Within r2SCAN meta-GGA, Ta in Im-3m (in shear on (110) along [1-11], other stresses relaxed) is found to have a Ta–Ta distance for the most elongated Ta–Ta neighbor pair under 0% shear strain of 3.303 angstrom, a Ta–Ta distance for the most elongated Ta–Ta neighbor pair under 1.4% shear strain of 3.324 angstrom, a Ta–Ta distance for the most elongated Ta–Ta neighbor pair under 3.5% shear strain of 3.357 angstrom, a Ta–Ta distance for the most elongated Ta–Ta neighbor pair under 7% shear strain of 3.412 angstrom, a Ta–Ta distance for the most elongated Ta–Ta neighbor pair under 10.5% shear strain of 3.465 angstrom and a Ta–Ta distance for the most elongated Ta–Ta neighbor pair under 11.4% shear strain of 3.475 angstrom.